Formula, Symmetry, Case, Method, Result
ZrNiAl, P-62m, "wavelength: 633, thickness: 10", DFT-r2SCAN, "volume-normalized absorption cross-section of a small spherical particle in water, averaged over λ = 700–1350 nm 3.4 μm² per μm³; average interband ε2 from 800 to 2500 nm 30.5"
Sr2MgO2F2, I4/mmm, -, DFT-r2SCAN, formation enthalpy -3.4 eV/atom
BiScNb2O8, C2, -, DFT-r2SCAN, total magnetic moment per atom 0.0 Bohr magnetons per atom
G-type lanthanum disilicate, -, -, DFT-r2SCAN, total magnetic moment per atom 0.0 Bohr magnetons per atom